First-principles data

Hg4CdTeSe4 (space group I-4m2) by HSE → heat of formation -0.4 eV per atom